DFT results

Within r2SCAN, Mn6Ni16Ge7 (manganese nickel germanide) (Fm-3m) is found to have a highest magnetic moment on any atom of 4.03 μB, a saturation magnetisation μ_0M_s of 0.00 T, a magnitude of the spin polarization at the Fermi level of 0.0 % and an energy of the lowest non-ferromagnetic order relative to the ferromagnetic state of -18 meV per magnetic atom.